Computed values

tetragonal MoFe5Ge2 in P-4m2, #115 was studied in r²SCAN+rVV10 (remark: doubtful: it includes the strain energy of another functional's geometry), where its energy of mixing from Fe3Ge and Mo3Ge in the Pm-3n structure equals 142.3 meV/atom.

rhombohedral Mo3Fe3Ge2 in R32, #155 was studied in DFT (LDA) (remark: doubtful: it includes the strain energy of another functional's geometry), where its energy of mixing from Fe3Ge and Mo3Ge in the Pm-3n structure equals 138.2 meV/atom.